1. monoclinic AcSeBr (P21/c, no. 14): r²SCAN+rVV10 E_form -2.36 eV atom⁻¹
2. Ru15CuB24 (P3m1): DFT-r2SCAN shear modulus of elasticity 175 GPa, E-modulus 440 GPa